{"formula": "Ba-Ca-Zn-Cd compound Ba4Ca4Zn3Cd", "sg": "#8", "xc": "DFT (r2SCAN)", "heat of formation [eV/atom]": -0.2}
{"formula": "molybdenum tungsten platinum silicide MoWPt4Si6", "sg": "#6", "xc": "revTPSS", "remark": "doubtful: it includes the strain energy of another functional's geometry", "heat of formation [eV/atom]": -0.6}
{"formula": "PdSe2", "sg": "Pa-3", "xc": "DFT (r2SCAN)", "heat of formation [eV/atom]": -0.3}
{"formula": "TaNbMoWSe8", "sg": "#6", "xc": "PET-MAD-S 1.6 (machine-learned potential)", "remark": "doubtful: it includes the strain energy of another functional's geometry", "heat of formation [eV/atom]": -0.8}
{"formula": "hafnium tin sulfide HfSnS4", "sg": "#11", "case": "nanosheet, 1-layer-thick film", "xc": "SCAN", "remark": "doubtful: it includes the strain energy of another functional's geometry", "heat of formation [eV/atom]": -1.1}
{"formula": "Ag-Cu-In compound Ag3CuIn3", "sg": "#194", "xc": "DFT (r2SCAN)", "heat of formation [eV/atom]": 0.0}
{"formula": "hafnium vanadium oxide HfVO4", "sg": "#12", "xc": "DFT (r2SCAN)", "heat of formation [eV/atom]": -3.2}
{"formula": "Mn-Pb compound MnPb2", "sg": "#140", "xc": "DFT (PBEsol)", "remark": "not the ground state", "heat of formation [eV/atom]": 0.3}
{"formula": "hafnium zirconium gallium antimonide Hf4Zr2GaSb2", "sg": "#38", "xc": "optB86b-vdW", "remark": "doubtful: it includes the strain energy of another functional's geometry", "heat of formation [eV/atom]": -0.6}
{"formula": "Ta4NbW", "sg": "P4/mmm", "xc": "hybrid DFT (HSE06)", "remark": "doubtful: it includes the strain energy of another functional's geometry", "heat of formation [eV/atom]": 0.0}
{"formula": "Cs2BaZnCdS4", "sg": "#8", "xc": "PET-OMat-S (machine-learned potential)", "heat of formation [eV/atom]": -1.2}
{"formula": "GeO2", "sg": "#12", "xc": "SevenNet-0+D3(BJ) (machine-learned potential)", "heat of formation [eV/atom]": -1.7, "measured": "GeO2 (hexagonal, P3121): formation enthalpy -537.6 kJ/mol"}
{"formula": "lanthanum yttrium germanide LaYGe3", "sg": "#63", "xc": "PET-MAD-S 1.6 (machine-learned potential)", "heat of formation [eV/atom]": -0.8}
{"formula": "Fe5Si2Ge", "sg": "#139", "xc": "DFT (LDA)", "heat of formation [eV/atom]": -0.4}
{"formula": "Cu2VSeS3", "sg": "#8", "xc": "rev-vdW-DF2", "heat of formation [eV/atom]": -0.5}
{"formula": "calcium magnesium selenide CaMg5Se6", "sg": "#12", "xc": "hybrid DFT (HSE06)", "heat of formation [eV/atom]": -1.5}